{"formula": "SbScSe", "sg": "P4/nmm", "case": "(110) slab, 8.0-Å-thick slab", "xc": "HSE06", "density of states within about 0.2 eV of the Fermi level [states/eV per atom]": 0.348}
{"formula": "TaRuCu₂ intermetallic", "sg": "I4/mmm", "case": "(100) slab, 9.1-Å-thick slab", "xc": "PBEsol", "density of states within about 0.2 eV of the Fermi level [states/eV per atom]": 0.591}